Simulation summary

The reaction [C5H7O2]* + HfCp(NMe2)3 → NMe2* + [C5H7O2]Hf(C5H5)(NMe2)2* (HfCp(NMe2)3 = (cyclopentadienyl)tris(dimethylamido)hafnium) at a full inhibitor layer of acetylacetone (enol) (bound by Hacac + OH* → C5H7O2* + H2O; 3.3 per nm²) on amorphous HfO2 surface with an OH density of 6.7 nm⁻² (surface cell area 1.19 nm², p = 10 Pa) was studied in transition-state theory on ωB97M-V//r²SCAN+rVV10 (remark: not checked against measurements; a higher saddle may lie on the way; from a constrained structure, not a true saddle; one patch of a glass that a learned potential made; the product can fall back, so it assumes a further step that takes 1 s; with estimated vibrations), where its log10 of the net rate per site in s⁻¹, ignoring competing reactions (150 °C) equals -23.6, its log10 of the net rate per site in s⁻¹, ignoring competing reactions (250 °C) equals -23.0 and its log10 of the net rate per site in s⁻¹, ignoring competing reactions (350 °C) equals -22.5. Within rev-vdW-DF2, Al(CH3)2Br* → Al(CH3)Br* + CH3* on Mo(111) (remark: this method puts whole depositions too far uphill) is found to have a reaction energy (each species adsorbed separately) of 0.05 eV. Within DFT (r2SCAN), an O atom (bonded to 1 In, 1 Ga and 2 Zn; 3.49 Å from the defect) at interstitial H (charge -1; as H on metal; nearest metals In at 1.7 Å, Zn at 2.5 Å, Ga at 2.7 Å, Ga at 2.7 Å and Ga at 3.6 Å) in amorphous InGaZnO4 quenched at 3 K/ps (remark: such values missed their lab check; a learned potential made the glass; usually not the lowest form at this charge; includes a lasting rearrangement of the glass) is found to have a quadrupole coupling C_Q of ¹⁷O of 3.40 MHz and a field-gradient asymmetry η of 0.33. Within DFT (PBEsol), the band of the Si-O stretch of OH bonded to Si (mixed with the motion of the slab's own bonds; the lower in wavenumber of 2 such; one mode per cell) at the reacting site before the step O-H* + SiCl4 → O-SiCl3* + HCl on a-SiO2 (4.1 OH/nm²) (1.5 nm² per periodic cell) (remark: not checked against measurements; one small patch, and a learned potential made the glass; less sure, as it couples to atoms that were held) is found to have an infrared intensity (per cell, field normal to the surface) of 6.9 km/mol.